Calculated properties

rev-vdW-DF2 predicts that a substitutional arsenic impurity at the silicon site (As_Si) in monoclinic Pt3Si (1/8 substitution) has an average DOS within approximately ±0.4 eV of the Fermi level of 0.352 states/eV per atom.

PBEsol predicts that a neutral titanium-on-tantalum antisite defect (Ti_Ta) in TiTaCo2 [P4/mmm] (32-atom host supercell) has an average DOS within approximately ±0.4 eV of the Fermi level of 0.897 states/eV per atom.

r²SCAN gives La2PtAu3Al4 [P-4m2] an average DOS within approximately ±0.4 eV of the Fermi level of 0.525 states/eV per atom.

r²SCAN gives barium cuprate [P3_121] an average DOS within approximately ±0.4 eV of the Fermi level of 0.520 states/eV per atom.

HSE06 gives the neutral indium vacancy (V_In) (site 6 of 6) in In6Al2N5P3 [Cm] (32-atom host supercell) an average DOS within approximately ±0.4 eV of the Fermi level of 0.278 states/eV per atom.

r2SCAN+rVV10 predicts that vanadium ditelluride [P-3m1] has an average DOS within approximately ±0.4 eV of the Fermi level of 0.722 states/eV per atom, a spin polarisation of the electronic states near the Fermi level of 71.91 % and a largest atomic spin magnetic moment of 1.618 μB.

rSCAN predicts that Ta4AuC2P [P-6m2] has an average DOS within approximately ±0.4 eV of the Fermi level of 0.351 states/eV per atom.

LDA gives Zr4SiC2 [P21/m] an average DOS within approximately ±0.4 eV of the Fermi level of 0.506 states/eV per atom.

r²SCAN gives a substitutional magnesium impurity at the zirconium site (Mg_Zr) (6-fold site) in Zr3AlC2 MAX phase (1/24 substitution) an average DOS within approximately ±0.4 eV of the Fermi level of 0.271 states/eV per atom.

optB88-vdW predicts that V2Nb2C3Si [P3m1] has an average DOS within approximately ±0.4 eV of the Fermi level of 0.565 states/eV per atom.

PBEsol gives Ni8InSn2 [Immm] an average DOS within approximately ±0.4 eV of the Fermi level of 0.948 states/eV per atom.

PBEsol gives La3BiO [R-3m] an average DOS within approximately ±0.4 eV of the Fermi level of 1.041 states/eV per atom.

MS1 predicts that a substitutional titanium impurity at the scandium site (Ti_Sc) in MgLaSc2Pd4 [R-3m] (1/8 substitution) has an average DOS within approximately ±0.4 eV of the Fermi level of 0.632 states/eV per atom.

TM predicts that a substitutional chlorine impurity at the carbon site (Cl_C) (site 1 of 2) in Zr4NiC3 [P6_3/mmc] (1/18 substitution) has an average DOS within approximately ±0.4 eV of the Fermi level of 0.367 states/eV per atom.

r2SCAN+SOC gives the neutral tellurium vacancy (V_Te) in Ag3Te [Pm-3m] (32-atom host supercell) an average DOS within approximately ±0.4 eV of the Fermi level of 0.235 states/eV per atom.

r²SCAN gives HfPd3 [R-3m] an average DOS within approximately ±0.4 eV of the Fermi level of 0.200 states/eV per atom.

r²SCAN gives a neutral phosphorus self-interstitial (P_i) in Zr2Cu2P3 [P-1] (28-atom host supercell) an average DOS within approximately ±0.4 eV of the Fermi level of 0.325 states/eV per atom.

BEEF-vdW gives a substitutional strontium impurity at the yttrium site (Sr_Y) (next to 12 Ni and 4 Y) in Y3Ni8Ag [R3m] (1/9 substitution) an average DOS within approximately ±0.4 eV of the Fermi level of 0.845 states/eV per atom.

TM gives the neutral platinum vacancy (V_Pt) in RhPt2 [I4/mmm] (27-atom host supercell) an average DOS within approximately ±0.4 eV of the Fermi level of 1.527 states/eV per atom.

PBEsol predicts that Co2Ni3Pt5Cu6 [P1] has an average DOS within approximately ±0.4 eV of the Fermi level of 1.048 states/eV per atom, a spin polarisation of the electronic states near the Fermi level of -33.45 % and a largest atomic spin magnetic moment of 1.744 μB.

PBEsol predicts that Cu substituting for Au in MnPd9Au2 [P4/mmm] (1 in 4) has an average DOS within approximately ±0.4 eV of the Fermi level of 1.078 states/eV per atom and a largest atomic spin magnetic moment of 3.933 μB.

r2SCAN+SOC predicts that a neutral magnesium-on-calcium antisite defect (Mg_Ca) (site 1 of 2) in Ca3MgIn12 [P4/mmm] (32-atom host supercell) has an average DOS within approximately ±0.4 eV of the Fermi level of 0.444 states/eV per atom.

r²SCAN predicts that Hf substituting for Ru in RuO2 [Pa-3] (1 in 8) has an average DOS within approximately ±0.4 eV of the Fermi level of 0.556 states/eV per atom.

MS-PBEl gives Y4ScSe7 [Cm] an average DOS within approximately ±0.4 eV of the Fermi level of 0.205 states/eV per atom.